- MnPt3Ni8 (P2/m, #10): DFT-r2SCAN lattice parameter a 5.154 Å, b 3.646 Å, lattice parameter c 8.161 Å
- YNi4Sb2 (P42/mnm), (100) surface, 7.4 Å film: HISS+SOC (remark: doubtful: it includes the strain energy of another functional's geometry) E_surf 1.43 J/m2
- (10-10)-oriented Ti5Ta surface (P-62m, #189), 13.0-Å-thick slab: PET-OMat-S (machine-learned potential) E_surf 1.77 J/m2
- YPd2ZnGa2 (P-3m1, #164): PET-OMat-S (machine-learned potential) bulk modulus B0 96 GPa
- tetragonal palladium(II) oxide (P42/mmc, #131), F_i^0, 32-site supercell, μ_O at the O-rich limit: SevenNet-l3i5 (machine-learned potential) formation energy E_f -0.32 eV
- Cs4Cl3Br (Pm-3m, #221), V_Cl^0, 32-atom supercell: DFT (LDA) (remark: doubtful: the moment doesn't fit the electron count, so bands are partly filled on this k-mesh) net spin magnetic moment per cell 0.750 μ_B, max. atomic spin moment ms 0.083 μ_B
- La2Rh4Ge3Si (P-4m2, #115), V_Ge^0 (5-fold site), 30-atom supercell, referenced to the pure elements: DFT-r2SCAN formation energy E_f 3.20 eV
- Ba2Sr2Se3Te (I4/mmm, #139): DFT-PBEsol E_form -1.92 eV per atom
- Pt3NiO8 (R-3m, #166), two-dimensional crystal, 1 monolayer: DFT-HSE06 electron band mass 3.09 m_0
- Ti2AlC (R-3m, #166), N_i^0, 28-atom supercell, referenced to the pure elements: DFT-PBEsol formation energy E_f -1.37 eV
- (001)-oriented V3SiC surface (Pnma, #62), 16.7-Å-thick slab: DFT-r2SCAN work function Φ 4.27 eV
- W7Mo (Im-3m, #229), W_Mo^0, 32-site supercell, μ_Mo at the Mo-rich limit: DFT-r2SCAN formation energy E_f 0.01 eV
- MgZrNi2 (Amm2): SevenNet-0 (machine-learned potential) (remark: without LO-TO splitting) highest phonon wavenumber at q = 0 (without LO–TO splitting) 258 cm^-1
- In2GaPAs2 (P3m1), neutral P-on-Ga antisite (next to 3 As and 1 P), 48-atom cell, from the pure elements: DFT-HSE06 (remark: doubtful: it includes the strain energy of another functional's geometry) formation energy E_f 2.63 eV
- Sn4Hf3ZrS12 (Pm, #6): DFT-r2SCAN mean Zr–neighbor distance (6 nearest neighbors) 2.573 Å, mean Hf–neighbor distance (6 nearest neighbors) 2.549 Å
- (110)-oriented Hf5MoFe4 surface (P4/mmm, #123), 4.4-Å-thick slab: r²SCAN+rVV10 (remark: doubtful: it includes the strain energy of another functional's geometry) E_surf 2.60 J/m2
- CsAcSSe (R3m), neutral Cu interstitial, 28-atom cell: DFT-HSE06 (remark: doubtful: the k-mesh, or the interpolation on it, may be too coarse) theoretical widest DOS gap near the Fermi level EF 3.029 eV, net spin magnetic moment per cell 1 μ_B, max. atomic spin moment ms 0.029 μ_B
- barium yttrium oxide (Fd-3m, #227), Y_i^0, 28-atom supercell: HISS (remark: doubtful: the cell, or its vacuum, may be too small for this result) theoretical widest DOS gap near the Fermi level EF 4.169 eV
- (110)-oriented HfPtCuIn surface (F-43m, #216), 9.1-Å-thick slab: DFT-r2SCAN E_surf 1.56 J/m2
- In4Se3S (Pm): SCAN+rVV10 (remark: doubtful: it includes the strain energy of another functional's geometry) E_form -0.63 eV per atom
- Be2GeSiAs2P2 (P1, #1): OFR2 volume per atom 18.1 A^3/atom
- copper vanadium selenide (P-43m, #215): AM05 E_form -0.47 eV per atom
- Cu4Sn3Pb5 (P-43m): SOGGA E_form 0.12 eV per atom
- (110)-oriented MgPt4Pd4 surface (I4/mmm, #139), 11.8-Å-thick slab: DFT-r2SCAN E_surf 1.91 J/m2